| Crystal | Symmetry | System | Method | Remark | Result |
|---|---|---|---|---|---|
| Na4SSe | P4/mmm | -1% biaxial strain in the (001) plane | r²SCAN+D3(BJ) | doubtful | orientationally averaged effective hole mass (harmonic average) 1.620 mₑ |
| MgZnO2 | R3m | +1.2% biaxial strain in the (0001) plane | PBEsol | doubtful | orientationally averaged effective hole mass (harmonic average) 0.683 mₑ |
| In5AlN6 | R3 | - | r²SCAN | - | orientationally averaged effective hole mass (harmonic average) 0.263 mₑ |
| Mg₂GeSiN₄ | Pc | under uniaxial strain of +1.2% in the [100] direction | PBE | - | orientationally averaged effective hole mass (harmonic average) 1.671 mₑ |
| Ba₃SrO₄ | Pm-3m | under uniaxial strain of +3% in the [001] direction | optB88-vdW | - | orientationally averaged effective hole mass (harmonic average) 0.930 mₑ; energy relative to the unstrained structure 6.759 meV/atom; tension-positive uniaxial stress 3.325 GPa |
| AlGa₃O₆ | Cm | +2% equibiaxial strain in (010), other strain components zero | TPSS | - | orientationally averaged effective hole mass (harmonic average) 3.594 mₑ |
| BaSrTi2O6 | P4mm | +1.6% uniaxial strain along [110] | PBEsol | doubtful | orientationally averaged effective hole mass (harmonic average) 1.148 mₑ |
| Ag₂TaNbO₆ | R3 | - | TPSS | - | orientationally averaged effective hole mass (harmonic average) 1.649 mₑ |
| half-Heusler TaFeSb | F-43m | under uniaxial strain of +1.5% in the [110] direction | PBE | doubtful | orientationally averaged effective hole mass (harmonic average) 0.956 mₑ |
| Na2Cd3Te4 | P-43m | - | PBEsol | - | orientationally averaged effective hole mass (harmonic average) 0.248 mₑ; Voigt–Reuss–Hill shear modulus 8.33 GPa; E_Hill 22.83 GPa; elastic stiffness constant C11 40.62 GPa; elastic stiffness constant C12 23.92 GPa |
| PdTe₂ | - | 2D sheet, under an in-plane biaxial strain of +2% | optB88-vdW | - | orientationally averaged effective hole mass (harmonic average) 1.316 mₑ; energy relative to the unstrained structure 5.274 meV/atom; mean in-plane stress (σ_xx + σ_yy)/2 (negative in compression) 0.632 N/m |
| Se₅S | P1 | under uniaxial strain of -1% in the [001] direction | rev-vdW-DF2 | - | orientationally averaged effective hole mass (harmonic average) 0.276 mₑ; energy relative to the unstrained structure 0.370 meV/atom; tension-positive uniaxial stress -0.438 GPa |